Simulation summary

According to r2SCAN, the Zr 3d core level of Zr3SiO8 [I-42m] (reference: zirconium, in space group 194) has a binding energy relative to the valence band maximum of 179.79 eV, a core-level binding energy shift of 0.99 eV, an initial-state contribution to the core-level shift of -1.12 eV and a final-state relaxation component of ΔBE of 2.11 eV.
According to r2SCAN, the Nb 3d core level of layered perovskite strontium pyroniobate [Cmc2₁, No. 36] (reference: niobium, in space group 229) has a binding energy relative to the valence band maximum of 204.64 eV, a core-level binding energy shift of 2.34 eV, an initial-state contribution to the core-level shift of 0.43 eV and a final-state relaxation component of ΔBE of 1.91 eV.
At the r2SCAN level, the O 1s core level of SrCu2O3 [Cmmm] (reference: IrO2, in space group 136) shows a binding energy relative to the valence band maximum of 528.71 eV, a core-level binding energy shift of -1.29 eV, an initial-state contribution to the core-level shift of -2.09 eV and a final-state relaxation component of ΔBE of 0.80 eV.
According to r2SCAN, the Zr 3d core level of 1T-zirconium diselenide [P-3m1, No. 164] (reference: zirconium, in space group 194) has a binding energy relative to the valence band maximum of 180.48 eV, a core-level binding energy shift of 1.68 eV, an initial-state contribution to the core-level shift of 0.92 eV and a final-state relaxation component of ΔBE of 0.76 eV.
According to HSE06, the Ba 3d5/2 core level of Ba5Ru2O10 [P63/mmc] has a binding energy relative to the valence band maximum of 773.85 eV.
According to r2SCAN, the O 1s core level of rhombohedral Ba₃Lu₄O₉ [R3, No. 146] (reference: IrO2, in space group 136) has a binding energy relative to the valence band maximum of 527.76 eV, a core-level binding energy shift of -2.24 eV, an initial-state contribution to the core-level shift of -3.75 eV and a final-state relaxation component of ΔBE of 1.51 eV.
At the HSE06 level, the Ta 4f7/2 core level of rhombohedral Li₄TaNb₃O₁₂ [R3, No. 146] shows a binding energy relative to the valence band maximum of 22.25 eV.
At the HSE06 level, the In 3d5/2 core level of monoclinic Ag₂In₂TeS₃ [C2, No. 5] shows a binding energy relative to the valence band maximum of 441.50 eV.